crystal  system  method  remark  transition-state energy (relative to the separated reactants) [eV]  activation barrier (from the adsorbed state) [eV]
amorphous SiO$_2$ with 4.1 OH/nm²  reaction [C2H3O2]* + CoCp2 → C5H5* + [C2H3O2]Co(C5H5) (CoCp2 = bis(cyclopentadienyl)cobalt) at a full inhibitor layer of acetic acid (bound by AcOH + OH* → C2H3O2* + H2O; 3.4 per nm²), surface cell area 1.45 nm²  optB88-vdW//r²SCAN+rVV10  not checked against measurements; a higher saddle may lie on the way; from a constrained structure, not a true saddle; one patch of a glass that a learned potential made; the slab has a lower form  0.67  1.47